HISS run on tetragonal MgTi2Rh3 [No. 123] finished: computed band gap = 0.00 eV